Calculated properties

Within transition-state theory on r2SCAN+rVV10, a single Ru adatom on Cu(111) with Sb in a quarter of its top layer (remark: not checked against measurements; the adatom is metastable, as it's lower once it enters or rearranges the surface; the added element's arrangement is assumed) is found to have a rate per path of hopping in the easiest direction (25 °C) of 170000 s⁻¹, a rate per path of hopping in the easiest direction (100 °C) of 4.6e+06 s⁻¹, a rate per path of hopping in the easiest direction (250 °C) of 2e+08 s⁻¹ and a rate per path of hopping in the easiest direction (400 °C) of 1.6e+09 s⁻¹.